Simulation summary

MgLi6Zn intermetallic (#123) | PET-OMAD-S (machine-learned potential) | atomic volume: 17.8 Å^3/atom
W2Ta2SeTe7 (#6) | rev-vdW-DF2 | DOS within ~0.4 eV of E_F: 0.483 states/eV per atom
barium zirconium lead oxide (Ba2ZrPbO6) (#123) | rSCAN (remark: doubtful: it includes the strain energy of another functional's geometry) | enthalpy of formation: -2.80 eV/atom
AlBNAs (#160), lattice parameters set to GaBNAs values | GGA-PBEsol | mean distance to the closest neighbouring atom: 1.803 angstrom | ⟨d⟩ from the Al site to its 3 NNs: 1.974 angstrom
TaW intermetallic (#65) | r²SCAN | DOS within ~0.2 eV of E_F: 0.732 states/eV per atom | mean Fermi speed: 6.480 10⁵ m/s | VRH shear modulus G: 72.84 GPa | Hill-averaged Young's modulus: 199.6 GPa | ν (Hill average): 0.370 | v_L (polycrystal): 4.431 km s⁻¹
PbSi2C2Sn (#156), -1.5% (0001) biaxial strain | rev-vdW-DF2 | DOS within ~0.2 eV of E_F: 0.278 states/eV per atom | strain energy E_s: 8.531 meV atom⁻¹ | average of the two in-plane principal stresses (tension taken as positive): -5.556 GPa
Mg3H4O5 (#164), uniaxially strained by -2% along [1-100] | r²SCAN+D3(BJ) | atomic volume: 7.9 Å^3/atom
TaMo2WAs6 (Cm) | GGA-PBEsol | enthalpy of formation: -0.30 eV/atom